Computed values

1. hydroxylated m-HfO2(-111) slab with 2.3 singly coordinated and 2.3 bridge-bonded OH groups per nm² of surface, surface Hf atom (bonded to 6 O, and to O of the adsorbate; 1.6 Å below the adsorbate-free surface's top heavy atom) beside the adsorbed product of the step (O)2HfCl2* + H2O → (O)2HfCl(OH)* + HCl (earlier: HfCl4 binds at O-H and loses Cl as HCl, then the grafted group loses Cl as HCl to another O-H), surface coverage 0.76 nm⁻²: HSE06 ΔSCF on r2SCAN+rVV10 geometries (remark: its lab check passed, but had no case like this; its calibration, in a metal, may not carry over; the product may have lower forms; less sure for a transition metal in a compound) Hf 4f7/2 XPS binding energy referred to the vacuum level of the surface before adsorption and calibrated to a single measured peak 21.64 eV